Formula  Space group  Case  Theory  Remark  Relative energy vs. the P3m1 ordering with 9% heteroatomic pairs [meV/atom]
Cr<sub>2</sub>WMoN<sub>4</sub>  P-3m1  P3m1 ordered phase, 18% dissimilar pairs  DFT (LDA)  doubtful: it includes the strain energy of another functional's geometry  7.781